Computed values

Formula	Symmetry	System	Method	Remark	Result
monoclinic (P21/c) Hf0.5Zr0.5O2 with Si on 3.12% of the cation sites	-	stress-free, one quasi-random Zr16Hf15SiO64 cell	r²SCAN+rVV10	-	monoclinic angle 99.2 degrees; volume per cation site 34.60 Å³
diamond cubic Si	Fd3̄m	Zn_Si–Naᵢ, lowest-energy configuration for each charge state	HSE	-	transition level above valence band (0/-1) 0.30 eV; pressure coefficient of the transition level's height above the valence band (0/-1) -8 meV/GPa; pressure coefficient of the transition level's depth below the conduction band (0/-1) -10 meV/GPa
clean Cu₂O(111) surface	-	ordered monolayer of the sulfonic acid C8H18O3S (R-SO3H → RSO3* + H*, R = octyl, H* on a surface anion), 3.23 molecules/nm², 1 per cell	rev-vdW-DF2	a non-stoichiometric surface may be more stable; includes a rearrangement of the surface	number of gauche bonds in the tails 0 per cell; mean number of bonds to the surface 1 per molecule; bond length from the molecule's O to the surface's Cu 1.86 Å
S on Se's site in free-standing monolayer InSe	-	-	HSE	such sites, shapes and spins missed their lab check	net spin moment (charge 0) 0.0 μB; distance from the S atom to its nearest neighbour, In (charge 0) 2.54 Å; Bader charge of the S atom (charge 0) -0.93 e
InGaZnO4	P2/m	Pt on Ga's site, Ga and Zn ordered in rows, charge 0, spin 1/2, about Cs symmetry, nucleus: In with 6 O at 2.14 to 2.23 Å, 3.64 Å from the atom with the most spin, mean of 2 alike	r²SCAN on HSE06 geometries	-	quadrupole coupling eQVzz/h of ¹¹⁵In 156 MHz; net spin on the atom (in its Voronoi cell) 0.000 electrons
the gas-phase dissociative electron attachment e⁻ + AlCl(SMe) → AlCl + SMe⁻	-	-	ωB97M-V//ωB97X-D3(BJ)	not checked against measurements	thermochemical threshold energy at 0 K -0.20 eV
unsupported (100) nanosheet comprising 8 cationic layers of t-ZrO₂ (P42/nmc)	-	hkl in the 3.6 × 3.6 × 5.2 Å cell setting, NH-for-O substitution at 3 per 37 Å² on each face	r²SCAN+rVV10	not checked against measurements	energy of the crystal that it was cut from relative to the bulk monoclinic (P21/c) phase 60.9 meV per cation
methylated a-SiO₂ (SiOCH model) with 2.8 Si-CH₃ and 1.4 OH per nm²	-	reaction OH* + ethanedithiol → C2H5S2* + H2O (ethanedithiol = 1,2-ethanedithiol), 1.45 nm² supercell, gas pressure 10 Pa	transition-state theory on rev-vdW-DF2//r²SCAN+rVV10	this method missed its lab check on sticking probabilities; a lower path may exist; one patch of a glass that a learned potential made; the slab may have a lower form; with estimated vibrations	log10 of the net rate per site in s⁻¹, ignoring competing reactions (150 °C) -11.8; log10 of the net rate per site in s⁻¹, ignoring competing reactions (250 °C) -9.6; log10 of the net rate per site in s⁻¹, ignoring competing reactions (350 °C) -8.1; log10 of the net rate per site in s⁻¹, ignoring competing reactions (450 °C) -7.0
single Ag atom on freestanding 1T-TiS₂ monolayer with two S vacancies at nearest sites on opposite faces	-	-	RPBE on r²SCAN+rVV10 geometries	not checked against measurements; the empty opening is metastable	barrier to pass through the sheet from where it lands 1.26 eV
wurtzite AlN containing 16.7 at.% lutetium relative to total cations	-	(0001)-oriented film at +2% biaxial strain, single Al₄₀Lu₈N₄₈ special quasirandom structure	LDA	the same calculation in r2SCAN+rVV10 missed its lab check	electromechanical coupling kt² 21.0 %
Mg segregant at the O-terminated Mo(110)/SiO₂(0001) coincidence interface (SiO₂ as α-quartz)	-	most stable site, solute coverage 1 atom per 1.19 nm², 17:6 coincidence cell, 4.7° rotation, SiO₂ strained -0.9% and -4.3%	r²SCAN	an idealized interface, with no sites tried inside the SiO2; the partner has distorted	shortest Mg-O distance from the solute 1.98 Å; Bader charge of the Mg solute 1.72 e; Voronoi volume of the Mg solute 13.2 Å³
wurtzite AlN with Be on 4.17% of the cation sites and Zr on 4.17% of the cation sites	-	stress-free, one quasi-random Al44Be2Zr2N48 cell	r²SCAN	-	static permittivity perpendicular to c (at fixed strain) 8.36; static permittivity along c (at fixed strain) 10.09
polar orthorhombic (space group No. 29) HfO₂ with Si on 3.12% of cation sites and uncompensated V_O on 3.12% of the O sublattice	-	fully relaxed, one Hf₃₁SiO₆₂ special quasirandom structure (SQS), single-domain, x_1 along the long axis and x_3 along P, with P referenced to fluorite	r²SCAN+rVV10	-	clamped-ion piezoelectric constant e33 0.59 C/m²; internal-strain part of the piezoelectric constant e33 -2.18 C/m²; clamped-ion elastic constant C33 445 GPa
amorphous In-Ga-Zn oxide (In:Ga:Zn = 4:2:3)	-	O atom (bonded to 2 In and 2 Zn; 2.66 Å from the defect) at interstitial H (charge -1; as H on metal; nearest metals In at 1.9 Å, In at 1.9 Å, Ga at 2.8 Å, Ga at 2.9 Å and In at 3.2 Å)	LAK on r²SCAN geometries	such values missed their lab check; a learned potential made the glass; usually not the lowest form at this charge	quadrupole coupling C_Q of ¹⁷O 2.42 MHz
amorphous WO3 with 4.1 OH per nm² (a model of tungsten's native oxide) versus amorphous SiO2 with 4.1 OH per nm²	-	initial uptake of tricarbonyl(trimethylenemethane)ruthenium after the inhibitor trimethoxy(propyl)silane (100 Pa; a full layer wherever it stays), precursor at 10 Pa	transition-state theory on r²SCAN+rVV10 (no better than guessing on published processes)	this method missed its lab check on sticking probabilities; first steps on ideal surfaces, not a film's selectivity; one patch of a glass that a learned potential made; the limits are for a further step that takes 1 s or no time; the reference surface relaxed to a lower form; the slab has a lower form; this approach missed its lab check on selectivity; uptake on oxidised W is rough	lower limit of log10 of the uptake rate on oxidised W over that on SiO2 (250 °C) -5.8; lower limit of log10 of the uptake rate on oxidised W over that on SiO2 (350 °C) -4.7; upper limit of log10 of the uptake rate on oxidised W over that on SiO2 (250 °C) -4.3; upper limit of log10 of the uptake rate on oxidised W over that on SiO2 (350 °C) -1.4
gas-phase dissociative electron attachment e⁻ + HfCl4(NMe3) → HfCl4⁻ + NMe3	-	-	r²SCAN-D4//ωB97X-D3(BJ)	not checked against measurements	thermochemical threshold energy at 0 K -0.13 eV
Mg segregant at the Σ11 (113)[11̄0] STGB in fcc Cu	-	solute at the most compressed Cu site of the GB, 1 atom per 0.85 nm²	r²SCAN	this method missed its lab check	segregation energy from a substitutional site in bulk Cu (negative if bound) 0.02 eV
Al segregated at the Σ9 (114)[11̄0] symmetric tilt grain boundary in fcc Ir	-	one solute per 1.25 nm² of boundary area	r²SCAN	this method missed its lab check	segregation energy from a substitutional site in bulk Ir (negative if bound) (most stable site) -0.36 eV
reaction Al(C2H5)(MeCp)* → Al(MeCp)* + C2H5* on Al/Sc-terminated Al3Sc(111)	-	-	r²SCAN+rVV10//rev-vdW-DF2	this method puts whole depositions too far uphill	reaction energy (each species adsorbed separately) -0.35 eV
gaseous TiCl3(OEt)⁺	-	doublet, cation of: trichloro(ethoxo)titanium	ωB97X-D3(BJ)	the ion is at best metastable	zero-point energy 1.931 eV
breaking of the Al–O bond in the Al₂O₃ model compound Al(OH)₂(H₂O)-OAl(OH)₂(H₂O) by the HO₂⁻ ion (its O–O bond remaining unbroken) under aqueous conditions	-	plus 3 explicit H2O, etchant conc. 1 M, route beginning with attachment of the incoming group to the metal	r²SCAN-D4/SMD//B3LYP-D4	this method missed its lab check; includes the metal's uptake of water; the metal may hold too few waters; forms with a further bridge, which can be much lower, were left out	Gibbs energy of the reactant complex relative to the separated reactants (25 °C) -63.3 kJ/mol; Gibbs energy of the first intermediate relative to the separated reactants (with the bond whole and a new group other than water on the metal, 25 °C) -32.4 kJ/mol; Gibbs energy of the second intermediate relative to the separated reactants (with the bond whole and a new group other than water on the metal, 25 °C) -51.5 kJ/mol; Gibbs energy of the third transition state relative to the separated reactants (3 H transfers, 25 °C) -33.5 kJ/mol; Gibbs energy of the third intermediate relative to the separated reactants (with the bond whole and a new group other than water on the metal, 25 °C) -60.7 kJ/mol; Gibbs energy of the fourth transition state relative to the separated reactants (Al-O breaks, 25 °C) -16.8 kJ/mol
perovskite phase of SrTiO₃	-	(001) film clamped to the lattice of SrIrO3, space group Ima2, pseudocubic axes a ≤ b, single domain at 0 K and fixed strain	GGA-PBEsol	the same calculation in r2SCAN+rVV10 missed its lab check; a very soft mode makes the permittivity uncertain normal to the film; the cell is polar, so this may be a frozen ferroelectric's response; omits the quantum motion that keeps real SrTiO3 non-polar	lowest principal static permittivity 72.3; middle principal static permittivity 213; highest principal static permittivity 288
β-Si₃N₄(101̄0) with surface group densities of 4.5 nm⁻² for NH₂ and 4.5 nm⁻² for NH	-	etch step (*N)3Si(NH2) + HF(g) → (*N)3SiF + NH3(g) (HF replacing NH2, with a neighbouring group of the surface as the proton's relay), cell area 1.32 nm²	HSE06-D3(BJ)//r²SCAN+rVV10	-	calculated gap of the thin slab with its surface states (before the step) 4.67 eV; highest occupied level of the slab (before the step, relative to vacuum) -5.52 eV; lowest unoccupied level of the slab (before the step, relative to vacuum) -0.85 eV; calculated gap of the thin slab with its surface states (after the step, with any gaseous product gone) 4.87 eV; highest occupied level of the slab (after the step, with any gaseous product gone, relative to vacuum) -5.69 eV; lowest unoccupied level of the slab (after the step, with any gaseous product gone, relative to vacuum) -0.82 eV
loss of one H atom from adsorbed CHCH(O)CHC to the Ru(0001) surface, leaving CCHCH(C)O* and H*	-	-	RPBE//rev-vdW-DF2	not checked against measurements	reaction energy (each species adsorbed separately) -0.21 eV